Simulation summary

[hybrid DFT (HSE06)] Sr-Au-Sn compound Sr3Au2Sn (P4/mmm), (101) face, 14.4-Å-thick slab (remark: doubtful): density of states within about 0.2 eV of the Fermi energy = 0.521 states/eV per atom
[DFT (r2SCAN)] chalcopyrite silver aluminum telluride, As-for-Te substitution, site fraction 1/16: net spin magnetisation per cell = 0.966 μB, maximum local spin moment = 0.221 μB